{"formula": "C2BiO3", "sg": "No. 12", "case": "neutral vacant carbon site, 36-atom cell, from the pure elements", "xc": "r2SCAN+D3(BJ)", "ΔEf [eV]": 0.63}
{"formula": "YSc2PtGa3Ge2", "sg": "No. 38", "case": "(010) slab, 11.9 Å film", "xc": "hybrid DFT (HSE06)", "calculated band gap [eV]": 0.00}
{"formula": "MnFe2Ni3", "sg": "No. 38", "xc": "HISS", "density of states within about 0.2 eV of the Fermi energy [states/eV per atom]": 0.273, "spin polarisation near the Fermi level [%]": -20.98, "largest local magnetic moment (spin contribution) [Bohr magnetons]": 3.842}
{"formula": "PbGeP2O8", "sg": "No. 15", "case": "neutral vacant germanium site, 48-atom cell, from the pure elements", "xc": "DFT (PBEsol)", "ΔEf [eV]": 11.42}
{"formula": "HfNb6Mo2", "case": "(001)-oriented film, about 9 Å thick (on the ordered crystal's own axes), with Ta for the outermost Nb", "xc": "hybrid DFT (HSE06)", "density of states within about 0.2 eV of the Fermi energy [states/eV per atom]": 0.694}
{"formula": "PtCu3", "sg": "No. 221", "case": "calcium-for-platinum substitution, 1 in 8", "xc": "hybrid DFT (HSE06)", "remark": "doubtful: it includes the strain energy of another functional's geometry", "substitution energy E_sub [eV]": 1.36}
{"formula": "Fe9AlGa2", "sg": "No. 164", "xc": "DFT (r2SCAN)", "volume per atom [Å^3/atom]": 12.1}
{"formula": "AgIn3As2Se2", "sg": "P-4m2", "case": "neutral Ag vacancy, 32-atom cell, from the pure elements", "xc": "r2SCAN+D3(BJ)+SOC", "ΔEf [eV]": 0.79}
{"formula": "RhIr2Te6", "sg": "No. 12", "case": "(100) slab, 10.0 Å film", "xc": "r2SCAN+D3(BJ)", "workfunction [eV]": 4.81}
{"formula": "Ni4Cu3Al", "sg": "No. 139", "case": "(100) slab, 7.2 Å film", "xc": "DFT (PBEsol)", "calculated band gap [eV]": 0.00}
{"formula": "La2Ni2Zn", "sg": "No. 71", "case": "neutral vacant zinc site, 30-atom cell, from the pure elements", "xc": "SevenNet-0 (machine-learned potential)", "ΔEf [eV]": 1.02}
{"formula": "Pd4AgZn5", "sg": "No. 123", "case": "magnesium-for-silver substitution, 1 in 4", "xc": "DFT-LDA", "remark": "doubtful: it includes the strain energy of another functional's geometry", "substitution energy E_sub [eV]": 0.03}